First-principles data

Formula & Space group & Case & Theory & Remark & Electron affinity [eV] \\
\hline
WCu$_{2}$P$_{2}$Cl$_{2}$ & Fmm2, #42 & freestanding sheet, 2 layers & PBE+D3(BJ) & doubtful & 3.8 \\
ordered Cd$_{0.5}$Zn$_{0.5}$Br$_{2}$ & C2/m, #12 & freestanding sheet, 2 layers & PBE+D3(BJ) & - & 3.9 \\
BaHCl & P4/nmm & (100) surface, 6.5 Å film & HSE06@PBE & - & 1.0 \\
zirconium triselenide (ZrSe$_{3}$) & P2$_{1}$/m, #11 & freestanding sheet, 1 layer & rev-vdW-DF2 & - & 5.1 \\
Bi2O2Se & I4/mmm & (101) surface, 3.7 Å film & DFT-PBE & - & 3.5 \\
ordered InSe$_{0.5}$S$_{0.5}$ & P6$_{3}$mc, #186 & freestanding sheet, 3 layers & PBEsol+D3(BJ) & doubtful & 5.1 \\
AlGaScN$_{3}$ (010) surface & Imm2, #44 & 8.7 Å film & DFT-PBEsol & - & 2.7 \\
monoclinic arsenic telluride & - & freestanding sheet, 2 layers & r2SCAN+D3(BJ) & - & 4.2 \\